DFT-r2SCAN run on Zr (P6₃/mmc, hexagonal), vacancy-assisted Ga migration, on Zr's site, paired with a vacancy of Zr (remark: not checked against measurements) finished: E_m in the (001) plane = 0.95 eV, upper-bound activation energy for migration in three dimensions = 1.10 eV, E_saddle,max (solute hops) − E_min (solute–vacancy pair) = 0.95 eV, solute–vacancy binding energy (positive = attractive) = 0.05 eV
DFT-PBEsol run on diffusion of the pair of substitutional In and a vacancy on Al sites along the Σ5 (210)[001] symmetric tilt grain boundary in L12 Al3Sc (remark: not checked against measurements) finished: migration energy along [001] = 0.91 eV, migration energy along [12̄0] = 0.91 eV, migration barrier along the easiest direction, referenced to bulk = -0.14 eV, migration barrier in the easiest direction minus the bulk's, plus the segregation energy = -1.39 eV